compound & space group & case & method & remark & result \\
\hline
PtNiAl2 & Pm-3m & - & MN15-L & - & average DOS within approximately ±0.4 eV of the Fermi level 0.373 states/eV per atom \\
RuRh3Al4 & P4/mmm & - & MACE-MPA-0 (machine-learned potential) & - & softest optical mode frequency at q = 0 (negative if unstable) 132.0 cm⁻¹ \\
MgIn2ZrN4 & Pmm2 & - & PET-OMAD-S (machine-learned potential) & - & bulk elastic modulus 141 GPa \\
CoAuAl & F-43m & - & PBEsol & not the ground state & magnetization M 0.5 μ_B/atom \\
Rb2TeCl4Br2 & I4/mmm & lattice fixed to that of Cs2TeCl4Br2 & optB88-vdW & - & orientationally averaged effective hole mass (harmonic average) 1.426 m0 \\
ordered Mg0.8Hg0.2Te & R-3m & - & MACE-MPA-0 (machine-learned potential) & - & atomic volume 27 A^3/atom \\
MnPd5As & P4/mmm & -1% isotropic strain within the (001) plane & v2-sregTM & not the ground state & average DOS within approximately ±0.4 eV of the Fermi level 0.389 states/eV per atom; largest single-site spin moment (m_max) 4.034 μ_B \\
C6H16ClIN2Zn & C2/c & under an applied pressure of 2 GPa & r2SCAN+D3(BJ) & - & softest optical mode frequency at q = 0 (negative if unstable) 27.50 cm⁻¹ \\